Calculated properties

When the gas-phase reaction MoCpMe(CO)3 → MoCpMe(CO)2 + CO is calculated with r²SCAN-D4//PBE0-D3(BJ) (remark: this method missed its lab check), the ΔH_diss(298 K) of the bond is 177.7 kJ/mol.
We ran PBE0-D3(BJ) on the gas-phase reaction AlCl2(OH) → AlCl2 + OH (remark: not checked against measurements) and found that its ΔH_diss(298 K) of the bond is 504.8 kJ/mol and its reaction entropy at 298 K and 1 bar is 150 J/(mol K).
We ran ωB97M-V//PBE0-D3(BJ) in PySCF on the gas-phase reaction GeH3(NHtBu) → GeH3 + NHtBu (remark: not checked against measurements) and found that its ΔH_diss(298 K) of the bond is 328.0 kJ/mol.
When the gas-phase reaction CoCp(CO)(SMe2) → CoCp(SMe2) + CO is calculated with PBE0-D3(BJ) (remark: this method missed its lab check; a ground state's spin is unsure), the ΔH_diss(298 K) of the bond is 128.3 kJ/mol and the reaction entropy at 298 K and 1 bar is 185 J/(mol K).
When the gas-phase reaction B(NH2)(NMe2)2 → B(NH2)(NMe2) + NMe2 is calculated with ωB97M(2)//PBE0-D3(BJ) (remark: not checked against measurements), the ΔH_diss(298 K) of the bond is 463.0 kJ/mol.
We ran CCSD(T)//PBE0-D3(BJ) on the gas-phase reaction AuMe3(NMe3) → AuMe3 + NMe3 and found that its ΔH_diss(298 K) of the bond is 124.3 kJ/mol.
When the gas-phase reaction AlCl3(SMe2) → AlCl3 + Me2S is calculated with ωB97M-V//PBE0-D3(BJ) (remark: this method missed its lab check), the ΔH_diss(298 K) of the bond is 121.8 kJ/mol, the Gibbs energy change on reaction at 298 K and 1 bar is 76 kJ/mol, the Gibbs energy change on reaction at 500 K and 1 bar is 42 kJ/mol and the Gibbs energy change on reaction at 700 K and 1 bar is 10 kJ/mol.
When the gas-phase reaction B(iBu)3 → B(iBu)2 + iBu is calculated with PBE0-D3(BJ) (remark: not checked against measurements), the ΔH_diss(298 K) of the bond is 399.2 kJ/mol and the reaction entropy at 298 K and 1 bar is 221 J/(mol K).